We ran HSE06 on r²SCAN geometries on an In atom (with a share of the trapped electrons; neighbours O at 2.06, 2.14 and 2.25 Å; nearest metal Ga at 2.68 Å; 2.27 Å from the defect) at an O vacancy (charge 0; the missing O was bonded to 1 In, 1 Ga and 2 Zn; nearest metals Ga at 1.8 Å, In at 2.3 Å, Zn at 2.5 Å, Zn at 2.5 Å and Zn at 3.2 Å) in amorphous InGaZnO4 (remark: such values missed their lab check, which had only other elements; a learned potential made the glass) and found that its ¹¹⁵In nuclear quadrupole coupling constant (C_Q) is -446 MHz and its asymmetry parameter η of the electric field gradient tensor is 0.45.